* Sc3IrZn2 in Cmmm: DFT (r2SCAN) absorptive part of the interband relative permittivity at 0.5 eV 49, absorptive part of the interband relative permittivity at 0.75 eV 33, absorptive part of the interband relative permittivity at 1 eV 23, absorptive part of the interband relative permittivity at 1.25 eV 22, absorptive part of the interband relative permittivity at 1.5 eV 19, absorptive part of the interband relative permittivity at 2 eV 16
* Ti2RhCu in I4/mmm: DFT (r2SCAN) absorptive part of the interband relative permittivity at 3 eV 14, absorptive part of the interband relative permittivity at 5 eV 12
* TaVAl2 in I4/mmm: DFT (r2SCAN) absorptive part of the interband relative permittivity at 0.5 eV 84, absorptive part of the interband relative permittivity at 0.75 eV 56, absorptive part of the interband relative permittivity at 1 eV 39, absorptive part of the interband relative permittivity at 1.25 eV 27, absorptive part of the interband relative permittivity at 1.5 eV 23, absorptive part of the interband relative permittivity at 2 eV 16
* Ni5Rh2Zn in Fmmm: DFT (r2SCAN) absorptive part of the interband relative permittivity at 0.5 eV 114, absorptive part of the interband relative permittivity at 0.75 eV 93, absorptive part of the interband relative permittivity at 1 eV 62, absorptive part of the interband relative permittivity at 1.25 eV 43, absorptive part of the interband relative permittivity at 1.5 eV 35, absorptive part of the interband relative permittivity at 2 eV 23